Computed values

## Σ29 (520)[001] symmetric tilt grain boundary in CsCl-type RhAl
RPBE results
remark: not checked against measurements
work of separation of the interface: 2.68 J/m2

## gas-phase dissociative ionization e⁻ + dmbd → CH3C(CH2)C(CH)CH3 + H⁺ + 2 e⁻, parent molecule: 2,3-dimethyl-1,3-butadiene
r2SCAN-D4//ωB97X-D3(BJ) results
0 K thermochemical threshold energy: 18.13 eV

## isolated neutral P–Pb atom pair, unrestricted formalism, lowest electronic state obtained
scalar-relativistic r2SCAN results
number of unpaired electrons (n_α − n_β) at r = 0.7 Å: 1
number of unpaired electrons (n_α − n_β) at r = 0.8 Å: 1
number of unpaired electrons (n_α − n_β) at r = 0.9 Å: 1
number of unpaired electrons (n_α − n_β) at r = 1 Å: 1
number of unpaired electrons (n_α − n_β) at r = 1.1 Å: 1
number of unpaired electrons (n_α − n_β) at r = 1.2 Å: 1

## aluminium nitride (F-43m), shear displacement of 1/2[110] across the (001) slip plane, glide plane in the 1.09 Å interlayer gap
DFT-r2SCAN results
magnitude of the slip vector: 3.090 angstrom